Cs2 Ni1 O6 Te1 (P-3m1, No. 164) (at p = 16 GPa) was studied in hybrid DFT (HSE06), where its V/N equals 14.2 Å3/atom. Ac1 Ba2 Br2 La1 O4 (Amm2, No. 38) was studied in hybrid DFT (HSE06), where its enthalpy of formation equals -3.05 eV atom⁻¹. Ge4 N8 Si1 Sn1 (I-4, No. 82) was studied in PET-OMat-S (machine-learned potential), where its lowest zone-centre optic mode frequency (negative when imaginary) equals 113.7 cm^-1. Within PET-OMat-S (machine-learned potential), Ca8Ni3Pb (Pm) is found to have a V/N of 31.0 Å3/atom. Within r2SCAN+rVV10, Co1 Hf4 Ni3 Si4 (Pmm2, No. 25) (same cell size and shape as V4CoNi3Si4) is found to have an electronic density of states near the Fermi level (within about 0.4 eV) of 0.412 states/eV per atom. Within HSE06+D3, Br2 Cl4 H1 Os1 (C2/m, No. 12) (-2% isotropic strain within the (100) plane) is found to have a V/N of 26.2 Å3/atom. Ag3 Rh1 Sc4 (P4/mmm, No. 123) was studied in MS-B86bl, where its V/N equals 19.2 Å3/atom. Within HSE06+D3(BJ), C20H12As4S4 (C2/c, No. 15) is found to have a computed band-gap energy of 1.53 eV. Cd1 Hg5 S5 Se1 (P3m1, No. 156) was studied in DFT (PBEsol) (remark: without LO-TO splitting), where its maximum zone-center phonon frequency (no LO-TO splitting) equals 285 cm^-1. Na1 Se4 Ta1 Tl2 (I-42m, No. 121) was studied in GAM, where its me* equals 0.61 mₑ. Within TASK, C6H9N5Pd (P-1, No. 2) (at p = 2 GPa) (remark: doubtful) is found to have an orientationally averaged effective hole mass (harmonic average) of 2.928 mₑ. Within DFT (PBEsol), Ba1 Cu4 Se3 (Cmcm, No. 63) is found to have an enthalpy of formation of -0.59 eV atom⁻¹. Within DFT (r2SCAN), C18H8N4O2 (C2/m, No. 12) (at p = 1.5 GPa) (remark: doubtful) is found to have a me* of 1.31 mₑ. HfAuMn (I4mm) (on the lattice of HfPdMn) was studied in PET-OMat-S (machine-learned potential), where its bulk modulus K equals 75 GPa. Within MACE-MPA-0 (machine-learned potential), Ga1 Hg2 Na1 O4 (I-42m, No. 121) (remark: without LO-TO splitting) is found to have a maximum zone-center phonon frequency (no LO-TO splitting) of 551 cm^-1. Se1 Te7 W4 (Pm, No. 6) (under uniaxial strain of +2.4% in the [100] direction) was studied in HSE06@PBE, where its computed lowest direct bandgap equals 1.120 eV. Within r2SCAN+rVV10, Hf3 Ir2 Nb3 Ru4 (P4/mmm, No. 123) is found to have an enthalpy of formation of -0.54 eV atom⁻¹. Within HSE06+D3(BJ), As1 O1 (Cmc2_1, No. 36) (at p = 4.5 GPa) is found to have a computed band-gap energy of 0.00 eV. Within MS-B86bl, Ca2 Cd1 Ge3 Pt4 (P-4m2, No. 115) is found to have an enthalpy of formation of -0.75 eV atom⁻¹. C5H7N11O6 (P-1, No. 2) (at p = 2 GPa) was studied in rVV10 (remark: doubtful), where its me* equals 5.56 mₑ. Fe2 Mn3 Ni1 (I4/mmm, No. 139) was studied in SevenNet-l3i5 (machine-learned potential), where its lowest zone-centre optic mode frequency (negative when imaginary) equals 54.73 cm^-1. Within hybrid DFT (HSE06), Ag3 Hf1 (P4/nmm, No. 129) is found to have an electronic density of states near the Fermi level (within about 0.2 eV) of 0.310 states/eV per atom. Within SevenNet-l3i5+D3(BJ) (machine-learned potential), Ag3 Br5 K2 (C2/m, No. 12) is found to have a VRH shear modulus G of 6.38 GPa, a Young's modulus (Voigt–Reuss–Hill average) of 17.64 GPa, a νH of 0.383, a polycrystalline longitudinal sound velocity of 2.678 km/s, a polycrystalline transverse sound velocity of 1.167 km/s and an elastic Debye temperature θD of 128.6 K. Within RPA@r2SCAN, YSc2Se3 (P-3m1) is found to have an enthalpy of formation of -1.82 eV atom⁻¹.